[TM] GeRu2Sn [No. 123]: DOS near EF (about ±0.4 eV) = 0.302 states/eV per atom